DFT results

polar o-Hf0.5Zr0.5O2 with 12.5% of the cations replaced by Sn, cell and ions relaxed to zero stress, single Hf14Zr14Sn4O64 SQS cell by r2SCAN+rVV10 => ECN(Sn) 6.4, mean interatomic distance from Sn to its bonded neighbors 2.109 angstrom, ECN(Hf) 6.7, mean interatomic distance from Hf to its bonded neighbors 2.131 angstrom, ECN(Zr) 6.7, mean interatomic distance from Zr to its bonded neighbors 2.145 angstrom
periodic stack of TiO2 and SnO2 (001) layers sharing one rutile lattice, 3 and 1 cation planes in turn, stress-free, space group Imma by r2SCAN+rVV10 (remark: not checked against measurements) => effective co-ordination number of tin 6, largest deviation of Sn from its ideal lattice site 0.00 angstrom, largest deviation of O from its ideal lattice site 0.08 angstrom
rutile-type TiO2 with 3 Sn substituted for Ti per 8 formula units, one quasi-random cell, stress-free, space group Imm2 by r2SCAN+rVV10 (remark: not checked against measurements; functionals give different space groups) => effective co-ordination number of tin 6, largest deviation of Sn from its ideal lattice site 0.05 angstrom, largest deviation of O from its ideal lattice site 0.11 angstrom